Computed values

Task: estimate the PBEsol result for Cu substituting for Co in TiIrCo4 [F-43m] (1 in 16).
Answer: ΔE$_{sub}$ 0.38 eV

Q: What does r2SCAN+D3(BJ) give for Se$_{\mathrm{Cl}}$ in a sheet of Li$_2$HfCl$_6$ (1/24 substitution) (remark: doubtful: it includes the strain energy of another functional's geometry)?
A: The ΔE$_{sub}$ is 3.21 eV.

Q: What does vdW-DF-cx give for Nb$_{\mathrm{Ta}}$ in tetragonal TaIr [I4$_1$/amd, #141] (1/18 substitution) (remark: doubtful: it includes the strain energy of another functional's geometry)?
A: The ΔE$_{sub}$ is 0.13 eV.

Task: estimate the SevenNet-0 (machine-learned potential) result for Pt substituting for Ni (next to 4 Ir and 8 Ni) in IrNi6Cu [P4/mmm] (1 in 24).
Answer: ΔE$_{sub}$ 0.24 eV

Task: estimate the HSE06 result for Hf$_{\mathrm{Mo}}$ (site 1 of 2) in hexagonal MoN [P6$_3$/mmc, #194] (1/36 substitution) (remark: doubtful).
Answer: ΔE$_{sub}$ -2.24 eV

Q: What does HSE06 give for Zn$_{\mathrm{Cd}}$ in monoclinic H$_2$Cd$_2$SO$_6$ [C2/c, #15] (1/8 substitution) (remark: doubtful: it includes the strain energy of another functional's geometry)?
A: The ΔE$_{sub}$ is -0.39 eV.

Q: What does PBEsol give for Pd substituting for Nb in NbIr [P4/mmm] (1 in 16) (remark: doubtful)?
A: The ΔE$_{sub}$ is 0.47 eV.

Q: What does PBEsol give for Ge$_{\mathrm{Si}}$ in cubic SrIrSi [P2$_1$3, #198] (1/8 substitution)?
A: The ΔE$_{sub}$ is 0.38 eV.